{"formula": "tetragonal Hf2RuZn", "sg": "No. 123", "case": "(110) surface, thickness t = 11.4 Å", "xc": "DFT-HSE06", "workfunction [eV]": 4.4}
{"formula": "Ni2AuSn4", "sg": "R-3m", "case": "neutral Sn-on-Ni antisite, 28-atom cell, from the pure elements", "xc": "DFT (LDA)", "remark": "doubtful: it includes the strain energy of another functional's geometry", "energy of formation [eV]": 1.5}